First-principles data

Formula & Space group & System & Theory & Remark & Defect formation enthalpy ΔH$_f$ [eV] \\
\hline
IrBiTe & P213 & neutral Te vacancy, 48-atom cell, from the pure elements & HSE & doubtful: it includes the strain energy of another functional's geometry & 4.22 \\
ordered PbSn$_4$Se$_{2.5}$Te$_{2.5}$ & P1, triclinic & $\mathrm{Sn_{Pb}}^{0}$ (next to 6 Se), 40-atom cell, from the pure elements & SevenNet-l3i5 (machine-learned potential) & - & 0.31 \\
ZrPd$_3$ & Pm$\bar{3}$m, cubic & $\mathrm{Pd_{Zr}}^{0}$, 32-atom cell, Pd-rich & revTPSS & doubtful: it includes the strain energy of another functional's geometry & -0.99 \\
CaMg$_3$O$_4$ & Pmmm, orthorhombic & $\mathrm{O_{i}}^{0}$, 32-atom cell, from the pure elements & HSE & - & 0.86 \\
MgZrCo & Cmcm, orthorhombic & $\mathrm{Mg_{Co}}^{0}$, 36-atom cell, from the pure elements & GGA-PBEsol & doubtful & 1.62 \\
Hf$_4$Zr$_3$C$_7$ & R$\bar{3}$m, rhombohedral & $\mathrm{V_{Zr}}^{0}$ (site 2 of 2), 42-atom cell, from the pure elements & PET-OMAD-S (machine-learned potential) & - & 9.39 \\
SrPdAu$_4$ & P$\bar{6}$m2, hexagonal & $\mathrm{Pd_{Au}}^{0}$ (8-fold site), 36-atom cell, from the pure elements & vdW-DF3-opt2 & doubtful: it includes the strain energy of another functional's geometry & -0.14 \\
Y$_4$Ir$_7$Ge$_6$ & Im$\bar{3}$m, cubic & $\mathrm{V_{Ir}}^{0}$ (4-fold site), 34-atom cell, from the pure elements & HSE & doubtful: it includes the strain energy of another functional's geometry & 1.94 \\
LaAgAl$_4$Ge$_2$ & R$\bar{3}$m, rhombohedral & $\mathrm{V_{Ge}}^{0}$, 32-atom cell, from the pure elements & rMS-RPBEl & doubtful: it includes the strain energy of another functional's geometry & 1.75 \\
SrMgIrGe2 & I-4m2 & neutral Ge interstitial, 25-atom cell, from the pure elements & r2SCAN+SOC & doubtful: it includes the strain energy of another functional's geometry & 1.64 \\
ordered In$_{0.125}$Ga$_{0.875}$As & Pm, monoclinic & $\mathrm{In_{Ga}}^{0}$ (site 2 of 7), 32-atom cell, from the pure elements & r²SCAN & - & 0.25 \\
Na$_3$Ca$_3$AlP$_4$ & P6$_3$mc, hexagonal & $\mathrm{V_{Ca}}^{0}$, 44-atom cell, from the pure elements & r²SCAN & - & 4.65 \\
Sr$_2$LaCu$_9$ & C2/m, monoclinic & $\mathrm{La_{Sr}}^{0}$, 36-atom cell, from the pure elements & r2SCAN+SOC & doubtful: it includes the strain energy of another functional's geometry & -0.44 \\
Nb$_2$Ru$_2$Au & P4/mbm, tetragonal & $\mathrm{Nb_{Au}}^{0}$, 30-atom cell, from the pure elements & PET-OMat-S (machine-learned potential) & - & 0.38 \\
CoTeBr & Pmmn, orthorhombic & $\mathrm{Te_{Co}}^{0}$, 24-atom cell, from the pure elements & rVV10 & - & 1.25 \\
TiTaRu$_2$ & Cmmm, orthorhombic & $\mathrm{V_{Ru}}^{0}$ (8-fold site), 24-atom cell, from the pure elements & rev-vdW-DF2 & doubtful: it includes the strain energy of another functional's geometry & 1.80 \\
Pt$_2$CuAl$_2$ & P4/mbm, tetragonal & $\mathrm{V_{Cu}}^{0}$, 30-atom cell, from the pure elements & HSE & doubtful: it includes the strain energy of another functional's geometry & 0.57 \\
MnCu$_2$O$_5$ & C2/m, monoclinic & $\mathrm{Cu_{Mn}}^{0}$, 32-atom cell, from the pure elements & HSE & doubtful: it includes the strain energy of another functional's geometry & 5.59 \\
Y$_2$Pd$_2$Ga$_3$ & C2/m, monoclinic & $\mathrm{V_{Ga}}^{0}$ (6-fold site), 28-atom cell, from the pure elements & r²SCAN & - & 1.91 \\
Sr$_2$IrZn$_7$ & P$\bar{4}$m2, tetragonal & $\mathrm{V_{Zn}}^{0}$ (site 3 of 5), 30-atom cell, from the pure elements & vdW-DF & doubtful: it includes the strain energy of another functional's geometry & 1.15 \\
Ti8Ru3Pd & P4/mmm & neutral Ti-on-Ru antisite (site 2 of 2), 48-atom cell, from the pure elements & r2SCAN+SOC & doubtful: it includes the strain energy of another functional's geometry & 2.25 \\
ordered In$_{0.2}$Ga$_{0.6}$Al$_{0.2}$N & Imm2, orthorhombic & $\mathrm{V_{In}}^{0}$, 50-atom cell, from the pure elements & r²SCAN & - & 5.53 \\
ordered In$_{1.5}$Al$_{0.5}$O$_3$ & P$\bar{6}$m2, hexagonal & $\mathrm{Al_{In}}^{0}$ (5-fold site), 30-atom cell, from the pure elements & r²SCAN & doubtful & -4.58 \\
Ta$_2$Pt$_9$Al & P4/mmm, tetragonal & $\mathrm{V_{Pt}}^{0}$ (site 2 of 4), 24-atom cell, from the pure elements & HSE & doubtful: it includes the strain energy of another functional's geometry & 2.10 \\
LaYO$_3$ & P3m1, trigonal & $\mathrm{V_{O}}^{0}$ (3-fold site), 30-atom cell, from the pure elements & GGA-PBEsol & - & 6.47 \\
ZrTi2Fe3 & P4/mmm & neutral Ti vacancy, 54-atom cell, from the pure elements & AM05 & doubtful: it includes the strain energy of another functional's geometry & 4.46 \\
YMnCo$_4$ & F$\bar{4}$3m, cubic & $\mathrm{Co_{Y}}^{0}$, 24-atom cell, from the pure elements & PET-OMat-S (machine-learned potential) & - & 1.37 \\
Zr2PtGa3 & P63/mmc & neutral Pt vacancy, 36-atom cell, from the pure elements & N12 & doubtful: it includes the strain energy of another functional's geometry & 3.31 \\
SnGe4Se3Te2 & P1 & neutral Se-on-Ge antisite (site 1 of 4), 30-atom cell, from the pure elements & PET-OMat-S (machine-learned potential) & - & 1.11 \\
Y$_3$Sc$_5$N$_8$ & Pm, monoclinic & $\mathrm{V_{N}}^{0}$ (site 1 of 8), 32-atom cell, from the pure elements & SevenNet-0 (machine-learned potential) & - & 3.57 \\
Rb2NaAlH6 & Fm-3m & neutral Na vacancy, 40-atom cell, from the pure elements & PBEsol+D3(BJ) & doubtful: it includes the strain energy of another functional's geometry & 2.73 \\
GeBiSbTe4 & P2, monoclinic & neutral interstitial Te, 28-atom cell, chemical potentials of the pure elements & PET-OMAD-S (machine-learned potential) & - & 0.37 \\